Simulation summary

crystal & functional & shortest bond from adsorbate C to surface Ir [Å] & shortest bond from adsorbate O to surface Ir [Å] & longest C-C bond length within the adsorbate [Å] & longest C-H bond length within the adsorbate [Å] & C-O bond length within the adsorbate [Å] \\
\hline
CCHCH(O)CHC/Ir(111) & rev-vdW-DF2 & 2.01 & 2.04 & 1.53 & 1.11 & 1.44 \\